Relaxed structures from a DFT study of these cases:
- the etch step (*C)2(*CF)CF + F(g) → (*C)(*CF)CF2 + *C• (F• breaking the C-C back bond) on diamond(100)-(2×1), with one F on each dimer atom
- the etch step F(g) → F (on the site's own C), with the surface's C-C parted (the first reaction of F• near the C-C back bond of (*C)2(*CF)CF) on diamond(100)-(2×1), with one F on each dimer atom

They can include metastable forms and reference structures, such as a clean host or a free molecule. Learned potentials proposed many of the starting structures, and made any amorphous part.

A slab (C128F17H16, net moment 1 μB), relaxed in r2SCAN+rVV10 with the first 64 atoms held:
161
Lattice="10.0616 0 0 0 10.0616 0 0 0 25" pbc="T T F"
H 0 0.053 6.001
H 2.515 0.054 6
H 5.031 0.055 6
H 7.546 0.054 6
H 0 2.539 6.028
H 2.516 2.54 6.028
H 5.031 2.541 6.029
H 7.546 2.54 6.028
H 0 5.085 6
H 2.516 5.085 6
H 5.031 5.085 6.001
H 7.546 5.085 6
H 0 7.57 6.028
H 2.517 7.57 6.029
H 5.031 7.57 6.028
H 7.544 7.57 6.029
C 0 0.473 7.012
C 2.515 0.473 7.011
C 5.031 0.474 7.012
C 7.546 0.473 7.011
C 0 2.096 7.029
C 2.515 2.097 7.029
C 5.031 2.097 7.03
C 7.546 2.097 7.029
C 0 5.504 7.012
C 2.515 5.504 7.012
C 5.031 5.504 7.012
C 7.546 5.504 7.012
C 0 7.127 7.03
C 2.516 7.127 7.03
C 5.031 7.127 7.029
C 7.546 7.127 7.03
C 1.258 0.11 7.818
C 3.773 0.11 7.818
C 6.288 0.11 7.818
C 8.804 0.11 7.818
C 1.258 2.446 7.843
C 3.773 2.446 7.844
C 6.289 2.446 7.844
C 8.804 2.446 7.843
C 1.258 5.141 7.818
C 3.773 5.141 7.819
C 6.288 5.141 7.819
C 8.804 5.141 7.818
C 1.258 7.477 7.843
C 3.774 7.477 7.843
C 6.288 7.477 7.843
C 8.804 7.477 7.843
C 1.258 3.808 8.638
C 3.773 3.808 8.638
C 6.289 3.808 8.638
C 8.804 3.808 8.638
C 1.258 8.839 8.638
C 3.773 8.839 8.638
C 6.288 8.839 8.638
C 8.804 8.839 8.638
C 1.258 1.258 8.823
C 3.773 1.258 8.823
C 6.288 1.258 8.823
C 8.804 1.258 8.823
C 1.258 6.289 8.823
C 3.773 6.289 8.824
C 6.288 6.289 8.824
C 8.804 6.289 8.823
C 0 3.809 9.563
C 2.515 3.809 9.563
C 5.031 3.808 9.563
C 7.546 3.809 9.563
C 0 8.839 9.563
C 2.516 8.839 9.563
C 5.031 8.839 9.563
C 7.546 8.839 9.563
C 0 1.261 9.675
C 2.515 1.261 9.675
C 5.031 1.261 9.675
C 7.546 1.261 9.675
C 0 6.292 9.675
C 2.515 6.292 9.675
C 5.031 6.291 9.675
C 7.546 6.292 9.675
C 0 2.556 10.459
C 2.515 2.556 10.459
C 5.031 2.556 10.459
C 7.546 2.556 10.459
C 0 7.587 10.459
C 2.516 7.586 10.459
C 5.031 7.586 10.459
C 7.546 7.587 10.458
C 0 0.007 10.566
C 2.516 0.008 10.566
C 5.031 0.007 10.566
C 7.546 0.007 10.566
C 0 5.038 10.566
C 2.515 5.038 10.566
C 5.031 5.038 10.566
C 7.546 5.038 10.566
C 1.258 2.558 11.313
C 3.773 2.558 11.314
C 6.289 2.558 11.314
C 8.804 2.558 11.313
C 1.258 7.589 11.313
C 3.773 7.589 11.314
C 6.288 7.589 11.313
C 8.804 7.589 11.313
C 1.258 0.008 11.49
C 3.773 0.008 11.49
C 6.289 0.008 11.49
C 8.804 0.008 11.49
C 1.258 5.039 11.49
C 3.773 5.039 11.491
C 6.289 5.039 11.49
C 8.804 5.039 11.49
C 1.258 1.358 12.287
C 3.773 1.358 12.287
C 6.289 1.358 12.287
C 8.804 1.358 12.287
C 1.258 3.718 12.314
C 3.773 3.718 12.314
C 6.289 3.718 12.314
C 8.804 3.718 12.314
C 1.258 6.389 12.287
C 3.773 6.389 12.287
C 6.288 6.389 12.286
C 8.804 6.389 12.286
C 1.258 8.749 12.314
C 3.773 8.749 12.314
C 6.288 8.749 12.314
C 8.804 8.749 12.314
C 0 1.72 13.096
C 2.515 1.72 13.096
C 5.031 1.721 13.097
C 7.546 1.719 13.096
C 0 3.342 13.116
C 2.515 3.342 13.116
C 5.031 3.343 13.116
C 7.546 3.341 13.117
C 7.546 6.75 13.092
C 0 6.752 13.096
C 2.515 6.751 13.097
C 5.031 6.752 13.096
C 0 8.373 13.116
C 2.515 8.373 13.116
C 5.031 8.373 13.116
C 7.546 8.373 13.116
F 0 1.247 14.358
F 2.515 1.248 14.358
F 5.031 1.249 14.359
F 7.547 1.246 14.357
F 0 3.778 14.391
F 2.515 3.778 14.391
F 5.032 3.78 14.391
F 7.546 3.775 14.392
F 0 6.278 14.357
F 2.516 6.279 14.358
F 5.033 6.28 14.358
F 7.549 6.266 14.353
F 2.515 8.809 14.391
F 5.032 8.809 14.39
F 7.546 8.806 14.391
F 10.06 8.808 14.391
F 7.054 7.167 16.56

A slab (C128F17H16, net moment 1 μB), relaxed in r2SCAN+rVV10 with the first 64 atoms held:
161
Lattice="10.0616 0 0 0 10.0616 0 0 0 25" pbc="T T F"
H 0 0.053 6.001
H 2.515 0.054 6
H 5.031 0.055 6
H 7.546 0.054 6
H 0 2.539 6.028
H 2.516 2.54 6.028
H 5.031 2.541 6.029
H 7.546 2.54 6.028
H 0 5.085 6
H 2.516 5.085 6
H 5.031 5.085 6.001
H 7.546 5.085 6
H 0 7.57 6.028
H 2.517 7.57 6.029
H 5.031 7.57 6.028
H 7.544 7.57 6.029
C 0 0.473 7.012
C 2.515 0.473 7.011
C 5.031 0.474 7.012
C 7.546 0.473 7.011
C 0 2.096 7.029
C 2.515 2.097 7.029
C 5.031 2.097 7.03
C 7.546 2.097 7.029
C 0 5.504 7.012
C 2.515 5.504 7.012
C 5.031 5.504 7.012
C 7.546 5.504 7.012
C 0 7.127 7.03
C 2.516 7.127 7.03
C 5.031 7.127 7.029
C 7.546 7.127 7.03
C 1.258 0.11 7.818
C 3.773 0.11 7.818
C 6.288 0.11 7.818
C 8.804 0.11 7.818
C 1.258 2.446 7.843
C 3.773 2.446 7.844
C 6.289 2.446 7.844
C 8.804 2.446 7.843
C 1.258 5.141 7.818
C 3.773 5.141 7.819
C 6.288 5.141 7.819
C 8.804 5.141 7.818
C 1.258 7.477 7.843
C 3.774 7.477 7.843
C 6.288 7.477 7.843
C 8.804 7.477 7.843
C 1.258 3.808 8.638
C 3.773 3.808 8.638
C 6.289 3.808 8.638
C 8.804 3.808 8.638
C 1.258 8.839 8.638
C 3.773 8.839 8.638
C 6.288 8.839 8.638
C 8.804 8.839 8.638
C 1.258 1.258 8.823
C 3.773 1.258 8.823
C 6.288 1.258 8.823
C 8.804 1.258 8.823
C 1.258 6.289 8.823
C 3.773 6.289 8.824
C 6.288 6.289 8.824
C 8.804 6.289 8.823
C 2.514 3.807 9.562
C 5.031 3.806 9.565
C 7.545 3.81 9.567
C 10.059 3.811 9.564
C 0.001 8.841 9.554
C 2.515 8.839 9.555
C 5.036 8.835 9.572
C 7.541 8.84 9.573
C 0.005 1.27 9.665
C 2.516 1.263 9.67
C 5.036 1.256 9.682
C 7.543 1.26 9.681
C 2.513 6.286 9.666
C 5.035 6.291 9.681
C 7.542 6.298 9.685
C 10.06 6.29 9.669
C 0 7.581 10.44
C 2.51 7.578 10.437
C 0.018 0.026 10.537
C 0 2.56 10.459
C 2.516 2.554 10.459
C 5.032 2.552 10.463
C 7.545 2.556 10.463
C 5.034 7.583 10.474
C 7.536 7.597 10.481
C 2.519 0.013 10.554
C 7.549 0.003 10.58
C 2.509 5.034 10.559
C 5.027 5.033 10.567
C 7.541 5.043 10.574
C 10.055 5.041 10.567
C 5.038 10.057 10.583
C 1.258 2.559 11.313
C 3.773 2.554 11.316
C 6.289 2.554 11.32
C 8.805 2.564 11.317
C 1.256 7.583 11.287
C 3.754 7.578 11.291
C 8.794 7.61 11.318
C 6.289 7.586 11.373
C 1.267 0.014 11.472
C 3.767 0.004 11.481
C 8.832 0.027 11.464
C 1.25 5.039 11.485
C 3.763 5.033 11.482
C 6.28 5.032 11.499
C 8.797 5.052 11.499
C 6.301 10.055 11.544
C 8.976 8.798 12.178
C 1.26 1.359 12.287
C 3.773 1.352 12.294
C 6.29 1.353 12.299
C 8.812 1.36 12.286
C 1.257 3.72 12.312
C 3.77 3.716 12.313
C 6.288 3.713 12.325
C 8.802 3.725 12.327
C 1.243 6.39 12.271
C 3.745 6.38 12.267
C 6.265 6.371 12.312
C 8.791 6.428 12.295
C 1.277 8.746 12.271
C 3.73 8.734 12.27
C 6.233 8.71 12.427
C 0.002 1.727 13.1
C 2.515 1.719 13.098
C 5.031 1.727 13.107
C 7.549 1.711 13.092
C 2.514 3.342 13.116
C 5.028 3.342 13.116
C 7.547 3.317 13.132
C 0.002 3.351 13.116
C 2.49 6.749 13.074
C 4.965 6.728 13.106
C 10.058 6.783 13.086
C 0.041 8.397 13.075
C 2.496 8.365 13.082
C 4.914 8.39 13.1
C 7.537 6.654 13.156
C 7.163 8.144 13.66
F 7.985 9.076 14.142
F 7.611 5.871 14.249
F 4.903 6.185 14.334
F 2.472 6.283 14.338
F 0.115 8.855 14.34
F 4.776 9 14.298
F 2.512 1.248 14.36
F 5.035 1.305 14.384
F 7.534 1.269 14.364
F 10.056 1.268 14.366
F 7.543 3.633 14.438
F 0.006 3.805 14.386
F 2.517 3.779 14.39
F 5.03 3.768 14.393
F 10.054 6.344 14.361
F 2.473 8.804 14.352
F 6.526 7.815 14.805

A slab (C128F17H16, net moment 1 μB), relaxed in r2SCAN+rVV10 with the first 64 atoms held:
161
Lattice="10.0616 0 0 0 10.0616 0 0 0 25" pbc="T T F"
H 0 0.053 6.001
H 2.515 0.054 6
H 5.031 0.055 6
H 7.546 0.054 6
H 0 2.539 6.028
H 2.516 2.54 6.028
H 5.031 2.541 6.029
H 7.546 2.54 6.028
H 0 5.085 6
H 2.516 5.085 6
H 5.031 5.085 6.001
H 7.546 5.085 6
H 0 7.57 6.028
H 2.517 7.57 6.029
H 5.031 7.57 6.028
H 7.544 7.57 6.029
C 0 0.473 7.012
C 2.515 0.473 7.011
C 5.031 0.474 7.012
C 7.546 0.473 7.011
C 0 2.096 7.029
C 2.515 2.097 7.029
C 5.031 2.097 7.03
C 7.546 2.097 7.029
C 0 5.504 7.012
C 2.515 5.504 7.012
C 5.031 5.504 7.012
C 7.546 5.504 7.012
C 0 7.127 7.03
C 2.516 7.127 7.03
C 5.031 7.127 7.029
C 7.546 7.127 7.03
C 1.258 0.11 7.818
C 3.773 0.11 7.818
C 6.288 0.11 7.818
C 8.804 0.11 7.818
C 1.258 2.446 7.843
C 3.773 2.446 7.844
C 6.289 2.446 7.844
C 8.804 2.446 7.843
C 1.258 5.141 7.818
C 3.773 5.141 7.819
C 6.288 5.141 7.819
C 8.804 5.141 7.818
C 1.258 7.477 7.843
C 3.774 7.477 7.843
C 6.288 7.477 7.843
C 8.804 7.477 7.843
C 1.258 3.808 8.638
C 3.773 3.808 8.638
C 6.289 3.808 8.638
C 8.804 3.808 8.638
C 1.258 8.839 8.638
C 3.773 8.839 8.638
C 6.288 8.839 8.638
C 8.804 8.839 8.638
C 1.258 1.258 8.823
C 3.773 1.258 8.823
C 6.288 1.258 8.823
C 8.804 1.258 8.823
C 1.258 6.289 8.823
C 3.773 6.289 8.824
C 6.288 6.289 8.824
C 8.804 6.289 8.823
C 2.514 3.807 9.562
C 5.031 3.806 9.565
C 7.545 3.81 9.567
C 10.059 3.811 9.564
C 0.001 8.841 9.554
C 2.515 8.839 9.555
C 5.036 8.835 9.572
C 7.541 8.84 9.573
C 0.005 1.271 9.665
C 2.516 1.263 9.67
C 5.036 1.256 9.682
C 7.543 1.26 9.681
C 2.513 6.286 9.666
C 5.035 6.291 9.681
C 7.542 6.298 9.685
C 10.06 6.29 9.669
C 0 7.581 10.44
C 2.51 7.578 10.437
C 0.018 0.026 10.537
C 0 2.56 10.459
C 2.516 2.554 10.459
C 5.032 2.552 10.463
C 7.545 2.556 10.463
C 5.034 7.583 10.474
C 7.536 7.597 10.481
C 2.519 0.013 10.554
C 7.549 0.003 10.58
C 2.509 5.034 10.559
C 5.027 5.033 10.567
C 7.541 5.043 10.574
C 10.055 5.041 10.567
C 5.038 10.057 10.583
C 1.258 2.559 11.313
C 3.773 2.554 11.316
C 6.289 2.554 11.32
C 8.805 2.564 11.317
C 1.256 7.583 11.287
C 3.754 7.578 11.291
C 8.794 7.61 11.318
C 6.289 7.586 11.373
C 1.267 0.014 11.472
C 3.767 0.004 11.481
C 8.832 0.027 11.464
C 1.25 5.039 11.485
C 3.763 5.033 11.482
C 6.28 5.032 11.499
C 8.797 5.052 11.499
C 6.301 10.055 11.544
C 8.976 8.798 12.178
C 1.26 1.359 12.287
C 3.773 1.352 12.294
C 6.29 1.353 12.299
C 8.812 1.36 12.286
C 1.257 3.72 12.312
C 3.77 3.716 12.313
C 6.288 3.713 12.325
C 8.802 3.725 12.327
C 1.243 6.39 12.271
C 3.745 6.38 12.267
C 6.265 6.371 12.312
C 8.791 6.428 12.295
C 1.277 8.746 12.271
C 3.73 8.734 12.27
C 6.233 8.71 12.427
C 0.002 1.727 13.1
C 2.515 1.719 13.098
C 5.031 1.727 13.107
C 7.549 1.711 13.092
C 2.514 3.342 13.116
C 5.028 3.342 13.116
C 7.547 3.317 13.132
C 0.002 3.351 13.116
C 2.49 6.749 13.074
C 4.965 6.728 13.106
C 10.058 6.783 13.086
C 0.041 8.397 13.075
C 2.496 8.365 13.082
C 4.914 8.39 13.1
C 7.537 6.654 13.156
C 7.163 8.144 13.66
F 7.985 9.076 14.142
F 7.611 5.871 14.249
F 4.903 6.185 14.334
F 2.472 6.283 14.338
F 0.115 8.855 14.34
F 4.776 9 14.298
F 2.512 1.248 14.36
F 5.035 1.305 14.384
F 7.534 1.269 14.364
F 10.056 1.268 14.366
F 7.543 3.633 14.438
F 0.006 3.805 14.386
F 2.517 3.779 14.39
F 5.03 3.768 14.393
F 10.054 6.344 14.361
F 2.473 8.804 14.352
F 6.526 7.816 14.805
